DFT results

1. RhCu5 (space group P4/mmm): DFT-PBEsol atomic volume 11.8 Å³ per atom
2. HfInTe2 (space group R-3m), on the lattice of HfInSe2: r2SCAN+SOC DOS near E_F (about ±0.2 eV) 0.425 states/eV per atom, Fermi-surface average of v_F 6.872 10⁵ m/s
3. LiAg2Al3Te6 (lithium silver aluminum telluride) (space group P31m): DFT-HSE06 volumetric mass density 5.530 g/cm3, average nearest-neighbor distance 2.763 Å, unit-cell parameter a 7.022 Å, cell parameter along the c axis 7.519 Å, average bond length from Ag to its 4 closest atoms 2.860 Å, average bond length from Li to its 4 closest atoms 2.841 Å
4. intermetallic VMnIrNi (space group Pmmm), -2% uniaxial strain along [100]: MACE-MPA-0 (machine-learned potential) (remark: without LO-TO splitting) highest optical phonon frequency at Γ 258 1/cm
5. H2As2ZrO6 (space group P-3m1): DSH computed bandgap energy 8.17 eV
6. SrZn2PbTeSe3 (space group Pm): r2SCAN+rVV10 directionally averaged hole effective mass (harmonic mean) 0.540 m_0
7. LiAgGa2S4 (lithium silver gallium sulfide) (space group I-4), on the lattice of LiAgGa2Se4: DFT-r2SCAN (remark: without LO-TO splitting) highest optical phonon frequency at Γ 313 1/cm
8. intermetallic RuCoNiAl3 (space group P4mm), +1% biaxial strain in the (110) plane: MACE-MPA-0 (machine-learned potential) strain energy 2.701 meV/atom, mean in-plane stress σ_∥ (positive = tensile) 3.391 GPa
9. Ga5PSb4 (space group R3m): DFT-r2SCAN DOS near E_F (about ±0.2 eV) 0.031 states/eV per atom
10. Au7Sn (space group Fm-3m): DFT-PBEsol atomic volume 17.7 Å³ per atom
11. Cs2SeI4 (space group I4/mmm): HISS conduction-band effective mass 0.57 m_0
12. CsTaTeO6 (space group P312): MACE-MPA-0 (machine-learned potential) VRH shear modulus G 19.49 GPa, aggregate Young's modulus Y (VRH) 50.60 GPa, elastic modulus C11 131.8 GPa, elastic modulus C12 65.95 GPa, elastic modulus C13 10.33 GPa, elastic modulus C33 37.13 GPa
13. hexagonal diamond Si (space group P63/mmc), -3% biaxial strain in the (10-10) plane: GFN1-xTB (tight binding) strain energy 22.52 meV/atom, mean in-plane stress σ_∥ (positive = tensile) -5.582 GPa
14. intermetallic TiIrRhGa (space group I-4m2): DFT-PBEsol DOS near E_F (about ±0.2 eV) 0.267 states/eV per atom, Fermi-surface average of v_F 6.727 10⁵ m/s, VRH shear modulus G 105.9 GPa, aggregate Young's modulus Y (VRH) 276.6 GPa, elastic modulus C11 341.2 GPa, elastic modulus C12 186.4 GPa
15. Zr4AsC2S (space group P-6m2): revTPSS heat of formation -1.34 eV/atom
16. NaBaTeF (space group P4/nmm): DD-PBE0 computed lowest direct band-gap energy E_dir 4.075 eV
17. B5N2Sb2As (space group Cm): DFT-PBEsol atomic volume 11.5 Å³ per atom
18. Au2CuSiTe4 (space group I-4): DFT-r2SCAN volumetric mass density 7.348 g/cm3, average nearest-neighbor distance 2.594 Å, unit-cell parameter a 6.123 Å, cell parameter along the c axis 12.01 Å, average of the 4 shortest interatomic distances from the Cu site 2.551 Å
19. Y2SiSe (space group P4/mmm), on the lattice of Sc2SiSe: DFT-r2SCAN ab-plane electron-phonon resistivity at 300 K 12.50 μΩ cm, e-ph resistivity at 300 K (I ∥ c) 11.54 μΩ cm, electron-phonon coupling constant λ 0.126, electron mean free path (EMFP) at 300 K 26.87 nm
20. intermetallic Mg4LaAg (space group P4/mmm): DFT-HSE06 atomic volume 24.0 Å³ per atom
21. HfNbSi2C4 (space group P3m1): PBEsol+DMFT max. long-lived d moment (PM state) 0.081 μ_B, largest unscreened (instantaneous) d-shell local moment 1.606 μ_B, effective mass enhancement 1.036
22. ZnSbTe (space group Pmn21): DFT-HSE06 heat of formation -0.05 eV/atom
23. MgCd3S2Te2 (space group P3m1): HSE12s computed lowest direct band-gap energy E_dir 1.030 eV, directionally averaged hole effective mass (harmonic mean) 0.360 m_0
24. CsPbBiI6 (space group P312): DFT-HSE06 computed lowest direct band-gap energy E_dir 3.433 eV
25. LiYS2 (space group I41/amd), +1.6% biaxial strain in the (001) plane: DFT-r2SCAN strain perpendicular to the (001) plane -1.211 %
26. Cs2RbKF4 (cesium rubidium potassium fluoride) (space group P2/m): DFT-PBEsol relative permittivity ε_r (electronic contribution, averaged over directions) 2.285, static refractive index n(0) averaged over directions 1.512
27. RuSF (space group P3m1): rVV10 atomic volume 15.8 Å³ per atom
28. CN6O (space group Pnma): HSE06+D3(BJ) computed bandgap energy 5.19 eV
29. tin monocarbide (space group Cm): HISS DOS near E_F (about ±0.4 eV) 0.068 states/eV per atom
30. RbScTe2 (rubidium scandium telluride) (space group P63/mmc), -0.8% biaxial strain in the (0001) plane: DFT-HSE06 computed bandgap energy 1.61 eV
31. intermetallic LiScPtSn (space group F-43m): PET-OMAD-S (machine-learned potential) polycrystalline P-wave velocity 4.411 km s⁻¹, aggregate shear-wave velocity V_S 2.374 km s⁻¹, Debye temperature (elastic) 308.6 K
32. InGa2Zn (space group P4/mmm): DFT-r2SCAN wavenumber of the lowest-lying optical phonon at the Brillouin zone centre (negative if imaginary) -45.47 1/cm